Computed values

triclinic TlMo<sub>2</sub>O<sub>2</sub>Cl<sub>7</sub> [P-1]
functional: HSE06 hybrid DFT
remark: doubtful
calculated widest DOS gap near the Fermi level E<sub>F</sub>: 2.419 eV

UHg2 [P6/mmm], (11-20) surface, 7.6 Å film
functional: HSE06 hybrid DFT
workfunction: 3.94 eV

PdNi7 [Fm-3m], neutral Pd-on-Ni antisite (next to 12 Ni), 32-atom cell
functional: HSE12s
remark: doubtful: the run may have ended in a false, metastable or unconverged electronic or spin state
density of states N(E) averaged over approximately E<sub>F</sub> ± 0.4 eV: 0.307 states/eV per atom
spin polarization near E<sub>F</sub>: -44.69 %
net spin magnetisation per cell: 29.44 Bohr magnetons
largest local magnetic moment (spin contribution): 1.275 Bohr magnetons

Y6Ge3Se2Te [C2/m]
functional: r2SCAN meta-GGA
density of states N(E) averaged over approximately E<sub>F</sub> ± 0.4 eV: 0.185 states/eV per atom

trigonal ScInW<sub>2</sub>O<sub>8</sub> [P-3m1]
functional: GGA-PBEsol
E<sub>f</sub>: -2.31 eV/atom

trigonal GaAl<sub>2</sub>PSb<sub>2</sub> [P3m1], neutral gallium self-interstitial, 54-atom simulation cell, with respect to the elemental phases
functional: GGA-PBEsol
remark: doubtful: it includes the strain energy of another functional's geometry
formation enthalpy: 1.15 eV

triclinic IrRh<sub>3</sub>P<sub>8</sub> [P1]
functional: SevenNet-l3i5 (machine-learned potential)
B<sub>0</sub>: 166 GPa

V9Se8 [P1]
functional: r2SCAN meta-GGA
remark: doubtful: it includes the strain energy of another functional's geometry
E<sub>f</sub>: -0.75 eV/atom

orthorhombic CdSn<sub>7</sub>O<sub>8</sub> [Pmm2], two-dimensional structure, 2L
functional: rVV10
remark: doubtful
electron affinity: 4.23 eV

geikielite (MgTiO<sub>3</sub>) [R-3], bismuth substitutional on titanium, site fraction 1/8
functional: GGA-PBEsol
net spin magnetisation per cell: 1 Bohr magnetons
largest local magnetic moment (spin contribution): 0.156 Bohr magnetons

tetragonal K<sub>2</sub>CuNiF<sub>6</sub> [I4/mmm], strontium substitutional on potassium, site fraction 1/6
functional: GGA-PBEsol
substitution energy: -2.86 eV

monoclinic Ta<sub>2</sub>Nb<sub>2</sub>As<sub>5</sub>P<sub>3</sub> [Cm], neutral arsenic antisite on the tantalum site (next to 4 As, 1 Nb, 4 P and 2 Ta), 36-atom simulation cell, with respect to the elemental phases
functional: optPBE-vdW
formation enthalpy: 4.03 eV